Simulation summary

- the reaction Ta(NH2)(HI)I3* → Ta(NH2)I3* + HI* on N-terminated ε-TaN(10-11): rev-vdW-DF2 (remark: further bonds break past the saddle) Ta-I bond length in the transition state (breaking bond) 3.98 Å, imaginary frequency of the transition state (magnitude, rigid slab) 17 cm^-1, net Bader charge of the adsorbate at the transition state -0.40 e, E_ZPE(TS) − E_ZPE(IS) -0.01 eV